TiAg2Al (P4mm) (on the lattice of TiCu2Al) was studied in r2SCAN, where its DOS within ~0.2 eV of EF equals 0.542 states/eV per atom and its average electron speed at the Fermi level equals 4.462 10⁵ m/s.

Within PBE, Sr4SO3 (Pm-3m) is found to have a heat of formation of -2.37 eV/atom.